Calculated properties

Al4HfZrC5 [No. 160], neutral Hf_{Al} defect (site 1 of 4), 33 atoms per supercell, pure elements as reference | DFT (PBEsol) (remark: doubtful: it includes the strain energy of another functional's geometry) | formation enthalpy -0.54 eV
HfZrGe2S2 [P4mm], neutral Hf vacancy, 24-atom cell, from the pure elements | PET-MAD-S 1.6 (machine-learned potential) | formation enthalpy 3.48 eV
InGa2P3 [P3m1], neutral P vacancy (next to 1 Ga and 3 In), 24-atom cell, from the pure elements | DFT (PBEsol) (remark: doubtful) | formation enthalpy 2.04 eV
palmierite-type Sr3P2O8, neutral Va_{Sr} defect (6-fold site), 52 atoms per supercell, pure elements as reference | LAK (remark: doubtful: it includes the strain energy of another functional's geometry) | formation enthalpy 11.51 eV
W2C [No. 162], neutral Va_{W} defect, W-rich limit, 27-atom supercell | SCAN (remark: doubtful: it includes the strain energy of another functional's geometry) | formation enthalpy 1.46 eV
Na3Cr3GeO8 [No. 10], neutral H_{i} defect, 30 atoms per supercell, pure elements as reference | DFT (PBE) (remark: doubtful: it includes the strain energy of another functional's geometry) | formation enthalpy 1.65 eV
ZnSe [No. 181], neutral Se_{i} defect, Zn-rich limit, 24-atom supercell | DFT-LDA (remark: doubtful) | formation enthalpy 2.88 eV
wurtzite MgTe, neutral Va_{Te} defect, Te-rich limit, 36-atom supercell | DFT-LDA (remark: doubtful: it includes the strain energy of another functional's geometry) | formation enthalpy 3.71 eV
MoVS3Se [P3m1], neutral S vacancy (site 3 of 3), 24-atom cell, from the pure elements | DFT-LDA (remark: doubtful: it includes the strain energy of another functional's geometry) | formation enthalpy 3.59 eV
Mo2S3Se [No. 156], neutral F_{i} defect, 24 atoms per supercell, pure elements as reference | PET-MAD-S 1.6+D3(BJ) (machine-learned potential) | formation enthalpy -1.17 eV
TaWCo3Cu [No. 160], neutral Cu_{W} defect, 24 atoms per supercell, pure elements as reference | DFT-LDA | formation enthalpy 0.08 eV
In3AlN4 [No. 6], neutral Va_{In} defect (site 2 of 3), 32 atoms per supercell, pure elements as reference | DFT (PBE) | formation enthalpy 5.86 eV
HfZrTiN3 [Imm2], neutral N vacancy (site 1 of 3), 30-atom cell, from the pure elements | DFT (PBEsol) | formation enthalpy 3.15 eV
In2AlGaO6 [R3], neutral Ga-on-In antisite (site 2 of 2), 40-atom cell, from the pure elements | SevenNet-0 (machine-learned potential) | formation enthalpy -0.56 eV
AgO [No. 131], neutral H_{i} defect, O-rich limit, 32-atom supercell | SevenNet-l3i5 (machine-learned potential) | formation enthalpy 1.84 eV
layered LiCoO2 [R-3m], neutral H interstitial, 28-atom cell, from the pure elements | WC (remark: doubtful: it includes the strain energy of another functional's geometry) | formation enthalpy 1.57 eV
NaLaW2O8 [C2], neutral O vacancy (site 1 of 2), 24-atom cell, from the pure elements | DFT (PBE) (remark: doubtful: it relaxed to a cell whose proportions differ from the given one's by over 8%) | formation enthalpy 5.38 eV
LaYO3 [R32], neutral La-on-Y antisite, 40-atom cell, from the pure elements | r2SCAN+D3(BJ) | formation enthalpy 0.51 eV
Hf4SiCN2 [No. 12], neutral C_{i} defect, 24 atoms per supercell, pure elements as reference | PET-OMAD-S (machine-learned potential) | formation enthalpy 0.82 eV
Cd3S2Se [No. 156], neutral Va_{Se} defect, 24 atoms per supercell, pure elements as reference | SevenNet-l3i5+D3(BJ) (machine-learned potential) | formation enthalpy 2.73 eV
Ge3Si7 [No. 8], neutral Cu_{i} defect, Si-rich limit, 30-atom supercell | SevenNet-l3i5 (machine-learned potential) | formation enthalpy 1.11 eV
NbWAl6 [No. 123], neutral Va_{Nb} defect, 32 atoms per supercell, pure elements as reference | DFT (PBEsol) | formation enthalpy 2.35 eV
Mg3B2O6 [Pnnm], neutral Mg vacancy (site 1 of 2), 44-atom cell, from the pure elements | PET-OMat-S (machine-learned potential) | formation enthalpy 8.92 eV
rhombohedral Al4C3, neutral Al_{i} defect, +1.5% biaxial (0001) strain, 49-atom supercell, Al-rich conditions | WC (remark: doubtful: it includes the strain energy of another functional's geometry) | formation enthalpy 3.91 eV